r2SCAN meta-GGA predicts that a Pd₆Ni₂H(311) slab (Fm-3m) has a γ_surf of 1.55 J m⁻².

r2SCAN+rVV10 gives GeV₃OS₄ (P-1) an average volume per atom of 16.4 Å³ per atom.

r2SCAN meta-GGA predicts that IrBi₆O₁₂ (R-3) has a rigidity modulus of 50 GPa and an elastic modulus (E) of 134 GPa.

r2SCAN meta-GGA gives a CuBSeS(010) slab (Cc) a γ_surf of 0.27 J m⁻².

r2SCAN meta-GGA predicts that Mo₃V₁₂C₁₄ (P6₃/mcm) has a calculated band gap E_g of 0.00 eV.

r2SCAN+U+rVV10 predicts that GaCo₂BiO₅ (Pbca) has a mass density of 6.81 g/cc and an energy relative to the most stable decomposition products of 57 meV/atom.

r2SCAN meta-GGA gives W₂Fe₂O₉ (P2₁/m) an average volume per atom of 13.9 Å³ per atom.

r2SCAN meta-GGA gives Nb₂TaC₃ (P6₃/mcm) a total magnetic moment per atom of 0.00 μ_B/atom.

DFT (PBEsol) gives BeNiMn₆Nb₄ (P-3m1) a bulk modulus K of 250 GPa.

PET-MAD, harmonic, on a structure that the potential relaxed and DFT didn't predicts that Ta₂Mg₂O₅ (P-3) has a wavenumber of the lowest-lying q = 0 optical phonon computed with an ML potential (negative for an unstable mode) of 33 cm^-1, a MLIP highest zone-center phonon frequency without the non-analytical correction of 810 cm^-1, a phonon ω_min over cell-doubling q (ML potential, < 0 if imaginary) of 18 cm^-1, a frequency of the most unstable phonon mode with a machine-learned interatomic potential (negative, or 0 if all modes are stable) of 0 cm^-1, a maximum phonon frequency (machine-learning potential) of 810 cm^-1 and a MLIP-predicted mean phonon wavenumber of 359 cm^-1.

r2SCAN+U gives Cu3NiO5 (P-1) a largest local moment of 1.50 μB, a spontaneous magnetization of 0.00 T, an unsigned degree of spin polarisation at E_F of 0.00 % and a min(E_non-FM) − E_FM of -9 meV per magnetic atom.

r2SCAN meta-GGA gives Al₂La (I4₁/amd) an average volume per atom of 25.7 Å³ per atom.